Within SOGGA, Pd2Sb (Cmc21) is found to have a calculated band gap of 0.00 eV.
Within GW (G0W0@HSE06), Ag2 Mg1 S4 Sn1 (Ama2) is found to have a calculated smallest direct gap of 1.644 eV.
Within GW (G0W0@PBEsol), α-Ga2O3 (R-3c) is found to have a calculated band gap of 4.56 eV. In the lab, it shows a band gap of 5.1 eV (α, corundum).
Within PBEsol+SOC, Cr2Pd3Pt5 (Pm) (spins alternating (001) planes) (remark: doubtful: it includes the strain energy of another functional's geometry) is found to have an energy relative to the ferromagnetic start of -249.9 meV per Cr atom.